Crystal	Space group	Case	Method	Cleaving energy [J/m2]
HfSeTe	P3m1	two-dimensional crystal, 3-layer-thick film	PBE+D3(BJ)	0.48